DFT results

gallium zinc oxide (amorphous, 1 Ga per 5 Zn), Zn atom (bonded to 4 O; 3.96 Å from the defect) (the lower in coupling of 2 such) at an O vacancy (charge +2; the missing O was bonded to 1 Ga and 3 Zn; nearest metals Zn at 2.3 Å, Zn at 2.4 Å, Zn at 2.5 Å, Ga at 3.1 Å and Zn at 3.4 Å) / r2SCAN (remark: such values missed their lab check; a learned potential made the glass; includes a lasting rearrangement of the glass) / nuclear quadrupole coupling constant C_Q of ⁶⁷Zn 18.5 MHz / electric-field-gradient (EFG) asymmetry η 0.86